Simulation summary

HISS gives Co on Si's site in 4H-SiC [P63mc] (on the hexagonal site of Si, net spin 3 μB at charge 0 and 4 μB at charge -1, in a metastable form at charge 0) (remark: the spin is unsure; from an extrapolated curve; such barriers missed their lab check, and real ones can be far lower) a classical hole capture barrier at charge -1 from the configuration coordinate diagram of 0.46 eV.
r²SCAN predicts that Nb on Si's site in alpha-quartz SiO2 [P3221] (net spin 2 μB at charge -1 and 1 μB at charge -2) (remark: a lower electronic state was found; one vibration describes it poorly; such barriers missed their lab check, and real ones can be far lower) has a classical e⁻ capture barrier (CCD curve crossing, q_initial = -1) of 2.11 eV.
HISS gives the Ta_{Si} defect in β-silicon nitride (total magnetic moment 0 μB for q = -1 and 1 μB for q = -2) (remark: the spin is unsure; such barriers missed their lab check, and real ones can be far lower) a classical e⁻ capture barrier (CCD curve crossing, q_initial = -1) of 0.01 eV and a ΔEb for e⁻ capture (Marcus), initial charge state -1 of 0.01 eV.
DD-r2SCAN predicts that the As_{N} defect in hexagonal gallium nitride (total magnetic moment 1 μB for q = +1 and 0 μB for q = 0) (remark: from an extrapolated curve; such barriers missed their lab check, and real ones can be far lower) has a classical hole capture barrier at charge 0 from the configuration coordinate diagram of 0.03 eV.
HISS gives the Br_{O} defect in monoclinic hafnium oxide [P2₁/c] (on O bonded to 3 Hf at 2.08 Å on average, magnetization 0 μB per cell at charge +3 and 1 μB per cell at charge +2) (remark: it has rearranged away from the named sites; a lower electronic state was found; one charge is never the lowest (negative U); the host also self-traps holes; such barriers missed their lab check, and real ones can be far lower) a classical hole capture barrier at charge +2 from the configuration coordinate diagram of 0.16 eV and a ΔEb for h⁺ capture (Marcus), initial charge state +2 of 0.15 eV.
HISS gives the (Hᵢ–S_{Si}) defect complex in c-silicon (total magnetic moment 0 μB for q = +1 and 1 μB for q = 0) (remark: depends on the cell's size; from an extrapolated curve; such barriers missed their lab check, and real ones can be far lower) a classical e⁻ capture barrier (CCD curve crossing, q_initial = +1) of 0.00 eV.
DD-r2SCAN predicts that the P_{O} defect in B1 magnesium oxide (total magnetic moment 1 μB for q = 0 and 0 μB for q = -1) (remark: the carrier changes its orbital on the way; such barriers missed their lab check, and real ones can be far lower) has a classical e⁻ capture barrier (CCD curve crossing, q_initial = 0) of 2.22 eV, a ΔEb for e⁻ capture (Marcus), initial charge state 0 of 2.27 eV and a ΔEb for h⁺ capture (Marcus), initial charge state -1 of 2.16 eV.
HSE gives the (Vac_{O}–Ga_{Zn}) defect complex in InGaZnO₄ (IGZO) [P2/m] (ordered cation arrangement, O site bonded to 3 In and 1 Zn at 2.12 Å on average, net magnetization 0 μB (q = +3), 1 μB (q = +2)) (remark: one charge is never the lowest (negative U); the pair isn't bound at some charges; such barriers missed their lab check, and real ones can be far lower) a classical hole capture barrier at charge +2 from the configuration coordinate diagram of 0.55 eV.
DD-r2SCAN gives S on O's site in monoclinic ZrO2 [P21/c] (on the O site with 3 Zr neighbours at a mean 2.09 Å, net spin 0 μB at charge +2 and 1 μB at charge +1) (remark: it has rearranged away from the named sites; a lower electronic state was found; one charge is never the lowest (negative U); the carrier changes its orbital on the way; the host also self-traps holes; such barriers missed their lab check, and real ones can be far lower) a classical hole capture barrier at charge +1 from the configuration coordinate diagram of 0.05 eV and a ΔEb for h⁺ capture (Marcus), initial charge state +1 of 0.05 eV.
HISS gives B on Si's site next to a vacancy of Ge in zinc-blende SiGe [F-43m] (an ordered alloy, net spin 1 μB at charge 0 and 0 μB at charge -1) (remark: the same atoms are lower as another defect; the spin is unsure; such barriers missed their lab check, and real ones can be far lower) a classical e⁻ capture barrier (CCD curve crossing, q_initial = 0) of 1.35 eV and a ΔEb for e⁻ capture (Marcus), initial charge state 0 of 0.03 eV.
DD-r2SCAN gives the Vac_{Ga} defect in beta-gallium oxide (on Ga bonded to 4 O at 1.84 Å on average, magnetization 3 μB per cell at charge +2 and 2 μB per cell at charge +1) (remark: the same atoms are lower as another defect; the spin is unsure; the host also self-traps holes; such barriers missed their lab check, and real ones can be far lower) a classical hole capture barrier at charge +1 from the configuration coordinate diagram of 0.01 eV and a ΔEb for h⁺ capture (Marcus), initial charge state +1 of 0.02 eV.
DD-r2SCAN gives the Os_{Al} defect in alpha-alumina (total magnetic moment 2 μB for q = +3 and 3 μB for q = +2) (remark: such barriers missed their lab check, and real ones can be far lower) a classical hole capture barrier at charge +2 from the configuration coordinate diagram of 0.04 eV and a ΔEb for h⁺ capture (Marcus), initial charge state +2 of 0.04 eV.